First-principles data

We ran r2SCAN+rVV10 on AlMe2Cl adsorbed on Ir(111), with a quarter layer of O in fcc hollows (2×2) (coverage 0.98 per nm², intact) (remark: not checked against measurements; at best metastable, as a reacted form is lower in r2SCAN+rVV10) and found that its adsorption energy (against half a free [AlMe2Cl]2 molecule) is -1.47 eV.